First-principles data

r²SCAN run on O5TiTl2 (1 0 1) surface (space group Pnma, #62), against: water finished: semilocal IP = 6.78 eV, electron affinity Eea calculated with a semilocal XC functional = 5.81 eV
r²SCAN+rVV10 run on InNbTe3 (space group P3, #143) finished: theoretical density = 6.27 g cm⁻³, signed distance to the hull of all other phases (positive above) = 11 meV/atom, E_coh = 3.88 eV per atom, D(EF) = 0.26 per eV per atom
r²SCAN run on La2O6PdSi (space group C2/c, #15) finished: magnetization M = 0.00 Bohr magnetons per atom
r²SCAN run on NbO8YZr2 (space group I-42m, #121) finished: average volume per atom = 11.8 Å3/atom
r²SCAN run on ordered Sn0.5Ge0.5 (0 0 1) surface (space group C2/m, #12) finished: E_vac − EF = 4.25 eV
AFQMC on cohesion (with the RPA's size correction) run on CsCN (caesium cyanide) (space group R3m, #160) finished: auxiliary-field QMC cohesive energy E_coh = 4.83 eV per atom, fraction of the cohesive energy due to electron correlation = 37 %
SCAN run on B26Mg (space group P-4n2, #118) finished: theoretical density = 2.54 g cm⁻³
r²SCAN run on HfN4Ti2 (space group P-1, #2) finished: magnetization M = 0.00 Bohr magnetons per atom